First-principles data

formula, space group, functional, total magnetic moment per atom [μ_B/atom]
α-MgCl2, R-3m, r2SCAN+rVV10, 0.0
Al3AsSe2S, Cm, r2SCAN+rVV10, 0.0
1T-hafnium diselenide, P-3m1, r2SCAN+rVV10, 0.0
Mg3CdTe8, R-3, HSEsol, 0.0
FeCo2Ni, P4/mmm, r²SCAN, 1.8
CuAl2 (copper dialuminide), Immm, r²SCAN, 0.0
La4O4Se2S, Amm2, r²SCAN, 0.0
(As2)(S6)2(As4O6)2, R-3m, HSE06+D3, 0.0
Zn4H2SCl4, I41/amd, HSE06, 0.0
TiN2O2F6, P-3m1, r2SCAN+rVV10, 0.0
In7As5S3, Cm, r2SCAN+rVV10, 0.0
W4NiP5, P63/mmc, r²SCAN, 0.0
Be2PoTe, P3m1, r2SCAN+rVV10, 0.0
CuMoO4 (copper molybdate), P21/c, r2SCAN+U, 0.0
Zr3NiO, Cmcm, r²SCAN, 0.0
CdGe8S, R3m, r²SCAN, 0.0